rhombohedral AsGaILi (#160) by PBE -> B<sub>0</sub> 32 GPa
rhombohedral AsBiGaIn (#160), neutral As on the Bi site (As<sub>Bi</sub>), 28 atoms per supercell, pure elements as reference by LDA (remark: doubtful: it includes the strain energy of another functional's geometry) -> defect formation energy -0.18 eV